{"compound": "gaseous CoCp(C2Me2)(CO)", "system": "name: (2-butyne)(carbonyl)(cyclopentadienyl)cobalt", "method": "ωB97M-V//ωB97X-D3(BJ)", "Co 3d contribution to the orbital from which the electron is removed in vertical ionisation [%]": 89, "C 2p contribution to the orbital from which the electron is removed in vertical ionisation [%]": 6, "RMS radius of the orbital vacated by vertical ionization [Å]": 1.0}